Simulation summary

H/Si(001)-(2×1) with ε∥ = +3.0%, reaction Si2H6(g) + H* → SiH3* + SiH4(g) (exchange with a surface group; the molecule's Si atom gives one of its own H atoms to the leaving group, and takes the surface's) at a surface Si atom, 2.51 nm² slab cell by transition-state theory on ωB97M-V//r2SCAN+rVV10 (remark: not checked against measurements) -> base-10 logarithm of the per-site rate (s⁻¹, per free site) of barrier crossing from the gas at 1 Torr and 400 °C -7.8, base-10 logarithm of the per-site rate (s⁻¹, per free site) of barrier crossing from the gas at 1 Torr and 600 °C -5.3, base-10 logarithm of the per-site rate (s⁻¹, per free site) of barrier crossing from the gas at 1 Torr and 800 °C -3.7, base-10 logarithm of the per-site rate (s⁻¹, per free site) of barrier crossing from the gas at 1 Torr and 1000 °C -2.6, log k (base 10, s⁻¹) referenced to the adsorbed state, T = 400 °C -0.9, log k (base 10, s⁻¹) referenced to the adsorbed state, T = 600 °C 2.3